At the DFT-r2SCAN level, orthorhombic NbSnTi (Cmcm) shows a maximum local magnetic moment of 0.47 μB, a μ0M of 0.00 T, an absolute spin polarisation at the Fermi level of 0.00 % and a magnetic energy difference ΔE = E_other − EFM (lowest-energy other order) of -7 meV per magnetic atom. At the r2SCAN+rVV10 level, Na2Cu(C3H2O3N3)4·6H2O (P-1) (remark: the magnetic order is undecided) shows a maximum local magnetic moment of 0.68 μB, a μ0M of 0.02 T and a magnetic energy difference ΔE = E_other − EFM (lowest-energy other order) of 0.0 meV per magnetic atom. At the DFT-HSE06 level, La7LuCu16O32 (C2) (remark: the magnetic order is undecided) shows a maximum local magnetic moment of 0.71 μB, a μ0M of 0.00 T and a magnetic energy difference ΔE = E_other − EFM (lowest-energy other order) of -1 meV per magnetic atom. According to DFT-r2SCAN, Na2TlGdCl6 (P21) (remark: the magnetic order is undecided) has a maximum local magnetic moment of 6.95 μB, a μ0M of 0.30 T and a magnetic energy difference ΔE = E_other − EFM (lowest-energy other order) of 0.0 meV per magnetic atom. At the DFT-r2SCAN level, monoclinic C5MgSc8 (C2/m) (remark: the magnetic order is undecided) shows a maximum local magnetic moment of 0.05 μB, a μ0M of 0.06 T and an absolute spin polarisation at the Fermi level of 17 %. According to DFT-r2SCAN, Mn2Fe3Al3 (Cm) has a maximum local magnetic moment of 3.43 μB, a μ0M of 0.00 T, an absolute spin polarisation at the Fermi level of 0.00 % and a magnetic energy difference ΔE = E_other − EFM (lowest-energy other order) of -21 meV per magnetic atom. At the DFT-r2SCAN level, tetragonal HfMnPt6 (P4/mmm) shows a maximum local magnetic moment of 4.19 μB, a μ0M of 0.46 T, an absolute spin polarisation at the Fermi level of 4 % and a magnetic energy difference ΔE = E_other − EFM (lowest-energy other order) of 11 meV per magnetic atom. At the r2SCAN+U level, ScWO4 (Cmmm) shows a maximum local magnetic moment of 0.45 μB, a μ0M of 0.00 T and a magnetic energy difference ΔE = E_other − EFM (lowest-energy other order) of -2 meV per magnetic atom.